Q: What does r2SCAN+rVV10 give for Sn3GeTe4 in I-43m?
A: The magnetic moment is 0.00 μB per atom.

Q: What does r2SCAN+U give for Fe2VO5 (iron vanadium oxide) in No. 14?
A: The magnetic moment is 0.00 μB per atom.

Q: What does DFT (r2SCAN) give for VWSi2 in Pm?
A: The magnetic moment is 0.00 μB per atom.

Task: estimate the r2SCAN+rVV10 result for Mg2Sc2Te5 (magnesium scandium telluride) in No. 12.
Answer: magnetic moment 0.00 μB per atom

Task: estimate the r2SCAN+U result for CaFe4V2O12 in P63/mmc.
Answer: magnetic moment 0.00 μB per atom

Q: What does r2SCAN+rVV10 give for BaNiTe3 in P21/m?
A: The magnetic moment is 0.00 μB per atom.

Q: What does r2SCAN+rVV10 give for Sn3As4 (tin arsenide) in No. 164?
A: The magnetic moment is 0.00 μB per atom.

Task: estimate the r2SCAN+rVV10 result for Li5MgSbTe2 in P3m1.
Answer: magnetic moment 0.00 μB per atom

Q: What does DFT (r2SCAN) give for Ba2CaMnSe4 (barium calcium manganese selenide) in No. 62?
A: The magnetic moment is 0.00 μB per atom.

Q: What does r2SCAN+rVV10 give for AuSbO in No. 15?
A: The magnetic moment is 0.00 μB per atom.

Task: estimate the DFT (r2SCAN) result for Cu2MgO4 in I41/amd.
Answer: magnetic moment 0.00 μB per atom

Task: estimate the r2SCAN+rVV10 result for Sn2GeO6 in No. 18.
Answer: magnetic moment 0.00 μB per atom

Task: estimate the r2SCAN+U result for La2CuMnO6 in P-1.
Answer: magnetic moment 0.00 μB per atom

Task: estimate the DFT (r2SCAN) result for BaBe2P2 (barium beryllium phosphide) in No. 139.
Answer: magnetic moment 0.00 μB per atom

Q: What does DFT (r2SCAN) give for Ni2Mn2SiSb in No. 122?
A: The magnetic moment is 1.21 μB per atom.

Task: estimate the DFT (r2SCAN) result for ordered KGe0.5Si0.5B3 in No. 160.
Answer: magnetic moment 0.00 μB per atom

Task: estimate the HSEsol result for LiGaSiSe4 in Pc.
Answer: magnetic moment 0.00 μB per atom

Task: estimate the r2SCAN+U result for SrNi2O4 (strontium nickel oxide) in No. 2 (remark: the magnetic order is undecided).
Answer: magnetic moment 0.00 μB per atom

Q: What does DFT (r2SCAN) give for Be5CN2 in No. 166?
A: The magnetic moment is 0.00 μB per atom.

Task: estimate the DFT (r2SCAN) result for YPaZr2O8 (yttrium protactinium zirconium oxide) in No. 82.
Answer: magnetic moment 0.00 μB per atom

Q: What does hybrid DFT (HSE06) give for Mg3Mn2N4 (magnesium manganese nitride) in No. 59 (remark: the magnetic order is undecided)?
A: The magnetic moment is 0.00 μB per atom.

Task: estimate the DFT (r2SCAN) result for Fe3Ru3Ag intermetallic in No. 25 (remark: the magnetic order is undecided).
Answer: magnetic moment 1.17 μB per atom

Task: estimate the DFT (r2SCAN) result for YFeAlSi2 in P3m1.
Answer: magnetic moment 0.00 μB per atom

Q: What does DFT-PBEsol give for ZrTaCo2 intermetallic in No. 63 (remark: the magnetic order is undecided)?
A: The magnetic moment is 0.00 μB per atom.